First-principles data

[r²SCAN+U] Li₂Ni₂MoO₅ (lithium nickel molybdenum oxide) (space group P-1, No. 2): magnetization M = 0.20 μ_B/atom
[r²SCAN] Ca₂Zr₂S₅ (calcium zirconium sulfide) (space group P-3m1, No. 164): fraction of incident solar radiation absorbed by a flat surface = 66 %, plasmonic quality factor −ε_1/ε_2 at 633 nm = 0.00, reflectance (633 nm) = 13 %
[r²SCAN] KLa2BiO6 (space group P-3m1): magnetization M = 0.00 μ_B/atom
[r²SCAN] CsTaWN₄ (cesium tantalum tungsten nitride) (space group P6₃, No. 173): volume per atom = 21.5 Å^3/atom
[HSE06+D3] Sr₃Pb₅TeBr₁₄ (space group Imm2, No. 44): volume per atom = 29.8 Å^3/atom
[r²SCAN] Zr3NbO (space group Pm-3m): heat of formation = -1.12 eV/atom
[r²SCAN+rVV10] Pb₂HgS₂I₂ (space group C2/m, No. 12): magnetization M = 0.00 μ_B/atom
[a learned potential, on a structure that the potential relaxed and DFT didn't] NaO₂H₃ (space group Cc, No. 9): volume of the MLFF-optimized structure without DFT optimization = 9.14 Å^3/atom, MLIP formation energy (MLIP-relaxed structure, no DFT relaxation) = -1.331 eV/atom, energy relative to competing phases from a machine-learning potential, on a geometry optimized with the potential but not with DFT = 9 meV per atom [measured: NaO2H3 (Pbca): formation enthalpy = -732.7 kJ/mol (298 K)]
[r²SCAN] SrAuGe (strontium gold germanide) (space group P-6m2, No. 187): heat of formation = -0.75 eV/atom
[r²SCAN+rVV10] CaSiS₃ (space group Cmce, No. 64): volume per atom = 23.3 Å^3/atom
[r²SCAN] CaMgOsH₆ (calcium magnesium osmium hydride) (space group F-43m, No. 216): calculated electronic band gap = 3.39 eV
[r²SCAN+rVV10 with independent particles and HSE06's gap, at long wavelengths] Ba₂IrNbO₆ (barium iridium niobium oxide) (space group Fm-3m, No. 225), gap: HSE06, wavelength: 589, thickness: 500: static refractive index in the independent-particle approximation = 2.43, Δn(ω→0) in the IPA = 0.000